Simulation summary

formula & space group & theory & shear modulus [GPa] & elastic modulus [GPa] \\
\hline
neodymium gallium antimonide (NdGaSb$_{2}$) & I-42d, No. 122 & r2SCAN+rVV10 & 38 & 96 \\